Calculated properties

* rutile GeO₂, Sb_Ge-V_O complex, charge +1, atom: Ge with 5 O at 1.80 to 1.90 Å, 2.1 Å from the defect: HSE06 ΔSCF on r²SCAN geometries (remark: such values missed their lab check) EB(Ge 2p) − EB(Ge 2p, perfect crystal) 0.38 eV
* amorphous ternary oxide containing indium and zinc in a mole ratio of 1 to 2, O atom (bonded to 3 In and 1 Zn; 3.23 Å from the defect) at interstitial H (charge +1; as a hydroxyl; nearest metals Zn at 2.2 Å, Zn at 2.5 Å, In at 2.6 Å, In at 2.6 Å and In at 2.8 Å): LAK on r²SCAN geometries (remark: such values missed their lab check; a learned potential made the glass) oxygen-17 quadrupolar coupling C_Q -1.96 MHz
* amorphous In-Ga-Zn oxide (In:Ga:Zn = 1:2:1), O atom (bonded to 1 In, 2 Ga and 1 Zn at 1.88 to 2.26 Å), defect-free, quenched sample 7: DFT (r2SCAN) (remark: such values missed their lab check; a learned potential made the glass) oxygen-17 quadrupolar coupling C_Q 3.26 MHz, quadrupolar asymmetry 0.44
* amorphous In-Ga oxide (In:Ga = 2:1), Ga atom (bonded to 5 O; 2.40 Å from the defect) at interstitial H (charge -1; as a hydroxyl; nearest metals Ga at 2.4 Å, In at 2.5 Å, In at 2.7 Å, In at 2.9 Å and In at 3.0 Å): HSE06 on r²SCAN geometries (remark: such values missed their lab check; a learned potential made the glass; the structure isn't a minimum in HSE06; it may ionize in a larger cell; metals trap two of the electrons, and in HSE06 such forms are almost never as stable as charge +1) ⁷¹Ga quadrupole coupling constant (C_Q) 13.3 MHz